{"formula": "AgInS2", "sg": "R-3m", "xc": "DFT-r2SCAN", "enthalpy of formation [eV per atom]": -0.5}
{"formula": "Zr2GeN4", "sg": "Cmce", "xc": "DFT-r2SCAN", "net spin moment [μ_B/atom]": 0.0}
{"formula": "TaBeB", "sg": "P63/mmc", "xc": "DFT-r2SCAN", "net spin moment [μ_B/atom]": 0.0}
{"formula": "B24C3O2", "sg": "Cm", "xc": "DFT-HSE06", "calculated band gap [eV]": 3.6}
{"formula": "Mn6Pd5Al7", "sg": "P-62m", "xc": "DFT-r2SCAN", "shear modulus [GPa]": 57, "Young's modulus of elasticity [GPa]": 148}
{"formula": "NiPd2O3", "sg": "Pnma", "xc": "DFT-r2SCAN", "enthalpy of formation [eV per atom]": -0.8}
{"formula": "BaMnSc2S5", "sg": "Cmcm", "xc": "r²SCAN+U+rVV10", "calculated band gap [eV]": 1.5}
{"formula": "Rb3K(BF4)4", "sg": "P-4m2", "xc": "DFT-r2SCAN", "net spin moment [μ_B/atom]": 0.0}
{"formula": "Y7B3", "sg": "R-3m", "xc": "DFT-r2SCAN", "volume per atom [Å³/atom]": 27}
{"formula": "MnSiO4", "sg": "I41md", "xc": "DFT-r2SCAN", "shear modulus [GPa]": 168, "Young's modulus of elasticity [GPa]": 421}
{"formula": "Mn3Co2Ga", "sg": "Cmmm", "xc": "DFT-r2SCAN", "stabilisation energy of spiral magnetic order with respect to the lowest-energy collinear order [meV per magnetic atom]": 0.0, "twist rate of the spin spiral [° per nm]": 0, "angular deviation δθ from collinearity for the nearest twisted spin pair in the magnetic spiral [deg]": 0.00}
{"formula": "ScTi3N5", "sg": "P-1", "xc": "DFT-r2SCAN", "mass density [g cm⁻³]": 4.38, "E_hull (compound itself excluded from the hull) [meV atom⁻¹]": 55, "cohesive energy (E_coh) [eV per atom]": 6.43}
{"formula": "Y2Rh3AuHg2", "sg": "Cmmm", "xc": "r²SCAN+rVV10", "net spin moment [μ_B/atom]": 0.0}
{"formula": "Zn2TeS", "sg": "Pna21", "xc": "r²SCAN+rVV10", "volume per atom [Å³/atom]": 23}
{"formula": "Y2ScNi3Si3", "sg": "P-6m2", "xc": "DFT-r2SCAN", "volume per atom [Å³/atom]": 17}
{"formula": "SrLaFeRuO6", "sg": "P21", "xc": "DFT-r2SCAN", "enthalpy of formation [eV per atom]": -2.4}
{"formula": "Co4ZnGa3", "sg": "Im-3m", "xc": "DFT-r2SCAN", "mass density [g cm⁻³]": 9.06, "E_hull (compound itself excluded from the hull) [meV atom⁻¹]": 14, "cohesive energy (E_coh) [eV per atom]": 3.75, "total DOS at the Fermi energy [per eV per atom]": 0.29}
{"formula": "Gd2MgO4", "sg": "P-3m1", "xc": "DFT-r2SCAN", "volume per atom [Å³/atom]": 13}
{"formula": "HoCCl6", "sg": "P-1", "xc": "r²SCAN+rVV10", "enthalpy of formation [eV per atom]": -1.5}
{"formula": "RuPd3P5", "sg": "C2/c", "case": "spin polarisation off", "xc": "r²SCAN+rVV10", "enthalpy of formation [eV per atom]": -0.4}
{"formula": "Cr3Ge", "sg": "Pm-3n", "xc": "DFT-PBEsol", "enthalpy of formation [eV per atom]": -0.2}
{"formula": "Fe7Co3Al10", "sg": "P2/m", "xc": "DFT-PBEsol", "enthalpy of formation [eV per atom]": -0.4}
{"formula": "K3NiPt5", "sg": "P-3m1", "xc": "DFT-r2SCAN", "maximum local magnetic moment [μB]": 1.04, "μ_0M [T]": 0.00, "magnitude of the spin polarization at the Fermi level [%]": 0.00}
{"formula": "CoPd5Te4", "sg": "C2", "xc": "DFT-r2SCAN", "net spin moment [μ_B/atom]": 0.0}